Calculated properties

## AlAsGa2P2 (space group I-4m2, tetragonal)
WC results
min. optical phonon freq. at Γ (imag. as negative): 79.97 cm^-1